{"compound": "tetragonal Ba2BiAt", "space_group": "I41/amd, #141", "method": "r²SCAN+rVV10", "total magnetic moment per atom [μ_B/atom]": 0.0}
{"compound": "LiMn2AsN", "space_group": "P4/mmm", "method": "r²SCAN", "total magnetic moment per atom [μ_B/atom]": 0.0}
{"compound": "CsPtO3", "space_group": "P63/mmc", "method": "vdW-DF3-opt2", "total magnetic moment per atom [μ_B/atom]": 0.0}
{"compound": "Rb2MnCl4", "space_group": "I4/mmm", "method": "r²SCAN+U", "total magnetic moment per atom [μ_B/atom]": 0.0}
{"compound": "monoclinic Sr2CdTeO6", "space_group": "P21/c, #14", "method": "r²SCAN", "total magnetic moment per atom [μ_B/atom]": 0.0}
{"compound": "rhombohedral Sr3BiCrTc3O12", "space_group": "R3, #146", "method": "r²SCAN+U", "total magnetic moment per atom [μ_B/atom]": 0.0}
{"compound": "tetragonal La2CuAgSb4", "space_group": "P-4m2, #115", "method": "r²SCAN", "total magnetic moment per atom [μ_B/atom]": 0.0}
{"compound": "hexagonal Zr2NiSiP", "space_group": "P63/mmc, #194", "method": "r²SCAN", "total magnetic moment per atom [μ_B/atom]": 0.0}
{"compound": "cubic Zr6Fe17Ir6", "space_group": "Fm-3m, #225", "method": "r²SCAN", "total magnetic moment per atom [μ_B/atom]": 1.6}
{"compound": "TlB2F7", "space_group": "P31", "method": "r²SCAN", "total magnetic moment per atom [μ_B/atom]": 0.0}
{"compound": "tetragonal CdFe2Se4", "space_group": "I-4, #82", "method": "r²SCAN", "total magnetic moment per atom [μ_B/atom]": 0.0}
{"compound": "orthorhombic LuPdGa2", "space_group": "Cmcm, #63", "method": "r²SCAN", "total magnetic moment per atom [μ_B/atom]": 0.0}
{"compound": "monoclinic Cs3HoTe3", "space_group": "C2/m, #12", "method": "GGA-PBE", "remark": "4f moments left out", "total magnetic moment per atom [μ_B/atom]": 0.0}
{"compound": "tetragonal PuAsSe", "space_group": "P4/nmm, #129", "method": "r²SCAN", "total magnetic moment per atom [μ_B/atom]": 0.0}
{"compound": "Hf3Ni2Be7", "space_group": "R-3m", "method": "r²SCAN", "total magnetic moment per atom [μ_B/atom]": 0.2}
{"compound": "Fe3B", "space_group": "I-42m", "method": "GGA-PBE", "total magnetic moment per atom [μ_B/atom]": 1.4}